r2SCAN+rVV10 gives rhombohedral Br9Cs3Tb2 in R-3c, No. 167 an average phonon frequency of the Cs atoms of 45 1/cm, an average phonon frequency of the Tb atoms of 112 1/cm and an average phonon frequency of the Br atoms of 94 1/cm.

r2SCAN gives CaMg2SbN in P4/mmm an average phonon frequency of the Ca atoms of 226 1/cm, an average phonon frequency of the Mg atoms of 218 1/cm, an average phonon frequency of the Sb atoms of 106 1/cm and an average phonon frequency of the N atoms of 402 1/cm.

r2SCAN predicts that tetragonal GeNi2SbTi2 in I-42d, No. 122 has an average phonon frequency of the Ti atoms of 221 1/cm, an average phonon frequency of the Ni atoms of 197 1/cm, an average phonon frequency of the Ge atoms of 178 1/cm and an average phonon frequency of the Sb atoms of 157 1/cm.

r2SCAN+U predicts that orthorhombic Mg3MnO4 in Pmmm, No. 47 has an average phonon frequency of the Mg atoms of 332 1/cm, an average phonon frequency of the Mn atoms of 213 1/cm and an average phonon frequency of the O atoms of 420 1/cm.

r2SCAN gives cubic H6RuYb2 in Fm-3m, No. 225 a ⟨ωph⟩ of 735 1/cm, a Debye characteristic temperature from the first moment of the phonon spectrum of 1411 K, a maximum phonon gap of 626 1/cm, an energy of zero-point lattice vibrations of 136.8 meV/atom and a constant-volume specific heat (Cv, 298 K) of 0.247 kJ/(kg K).

r2SCAN+U predicts that orthorhombic FeMg2O4 in Cmmm, No. 65 has an average phonon frequency of the Mg atoms of 335 1/cm, an average phonon frequency of the Fe atoms of 363 1/cm and an average phonon frequency of the O atoms of 481 1/cm.

r2SCAN predicts that CsMnO4 in Pnma has an average phonon frequency of the Cs atoms of 59 1/cm, an average phonon frequency of the Mn atoms of 439 1/cm and an average phonon frequency of the O atoms of 427 1/cm.

r2SCAN predicts that tetragonal Al4BaO12Sb2 in I4/m, No. 87 has an average phonon frequency of the Ba atoms of 88 1/cm, an average phonon frequency of the Al atoms of 423 1/cm, an average phonon frequency of the Sb atoms of 253 1/cm and an average phonon frequency of the O atoms of 505 1/cm.

r2SCAN predicts that orthorhombic GaMgS4Y in Imma, No. 74 has an average phonon frequency of the Y atoms of 152 1/cm, an average phonon frequency of the Mg atoms of 212 1/cm, an average phonon frequency of the Ga atoms of 169 1/cm and an average phonon frequency of the S atoms of 236 1/cm.

r2SCAN predicts that monoclinic MgNd2O6Ti in P21/c, No. 14 has an average phonon frequency of the Nd atoms of 134 1/cm, an average phonon frequency of the Mg atoms of 352 1/cm, an average phonon frequency of the Ti atoms of 323 1/cm and an average phonon frequency of the O atoms of 415 1/cm.

r2SCAN+rVV10 gives monoclinic AlLaTe2 in Pm, No. 6 an average phonon frequency of the La atoms of 111 1/cm, an average phonon frequency of the Al atoms of 211 1/cm and an average phonon frequency of the Te atoms of 102 1/cm.

r2SCAN predicts that tetragonal BiGd2O2 in I4/mmm, No. 139 has a ⟨ωph⟩ of 232 1/cm, a Debye characteristic temperature from the first moment of the phonon spectrum of 446 K, a maximum phonon gap of 112 1/cm, an energy of zero-point lattice vibrations of 43.2 meV/atom and a constant-volume specific heat (Cv, 298 K) of 0.195 kJ/(kg K).

r2SCAN predicts that orthorhombic Al2N4Sr3 in Pnna, No. 52 has an average phonon frequency of the Sr atoms of 134 1/cm, an average phonon frequency of the Al atoms of 424 1/cm and an average phonon frequency of the N atoms of 457 1/cm.

r2SCAN predicts that orthorhombic EuHfS3 in Pnma, No. 62 has a ⟨ωph⟩ of 178 1/cm, a Debye characteristic temperature from the first moment of the phonon spectrum of 341 K, a maximum phonon gap of 29 1/cm, an energy of zero-point lattice vibrations of 33.0 meV/atom and a constant-volume specific heat (Cv, 298 K) of 0.271 kJ/(kg K).

r2SCAN gives Ca3CrN3 in Cmcm an average phonon frequency of the Ca atoms of 213 1/cm, an average phonon frequency of the Cr atoms of 311 1/cm and an average phonon frequency of the N atoms of 431 1/cm.

r2SCAN+rVV10 gives monoclinic CrSbSe4 in C2/m, No. 12 an average phonon frequency of the Cr atoms of 221 1/cm, an average phonon frequency of the Sb atoms of 136 1/cm and an average phonon frequency of the Se atoms of 144 1/cm.

r2SCAN gives cubic Ba4NaO12Sb3 in Im-3m, No. 229 an average phonon frequency of the Na atoms of 253 1/cm, an average phonon frequency of the Ba atoms of 104 1/cm, an average phonon frequency of the Sb atoms of 231 1/cm and an average phonon frequency of the O atoms of 386 1/cm.

r2SCAN+U gives orthorhombic Ca3Ni2O7 in Cmc21, No. 36 an average phonon frequency of the Ca atoms of 216 1/cm, an average phonon frequency of the Ni atoms of 302 1/cm and an average phonon frequency of the O atoms of 381 1/cm.

r2SCAN+rVV10 predicts that NaSrAs in P-62m has an average phonon frequency of the Na atoms of 177 1/cm, an average phonon frequency of the Sr atoms of 104 1/cm and an average phonon frequency of the As atoms of 122 1/cm.

r2SCAN gives monoclinic AsCaP in Pm, No. 6 a ⟨ωph⟩ of 188 1/cm, a Debye characteristic temperature from the first moment of the phonon spectrum of 361 K, a maximum phonon gap of 29 1/cm, an energy of zero-point lattice vibrations of 35.0 meV/atom and a constant-volume specific heat (Cv, 298 K) of 0.474 kJ/(kg K).

r2SCAN gives TiCuSn in P63mc an average phonon frequency of the Ti atoms of 193 1/cm, an average phonon frequency of the Cu atoms of 148 1/cm and an average phonon frequency of the Sn atoms of 139 1/cm.

r2SCAN+rVV10 predicts that orthorhombic As2GaK2Na in Ibam, No. 72 has an average phonon frequency of the K atoms of 106 1/cm, an average phonon frequency of the Na atoms of 180 1/cm, an average phonon frequency of the Ga atoms of 154 1/cm and an average phonon frequency of the As atoms of 133 1/cm.

r2SCAN+rVV10 gives AgIn3Sb2Te2 in P-4m2 an average phonon frequency of the Ag atoms of 79 1/cm, an average phonon frequency of the In atoms of 113 1/cm, an average phonon frequency of the Sb atoms of 123 1/cm and an average phonon frequency of the Te atoms of 106 1/cm.

r2SCAN gives AgScW2O8 in C2/c an average phonon frequency of the Ag atoms of 97 1/cm, an average phonon frequency of the Sc atoms of 259 1/cm, an average phonon frequency of the W atoms of 192 1/cm and an average phonon frequency of the O atoms of 460 1/cm.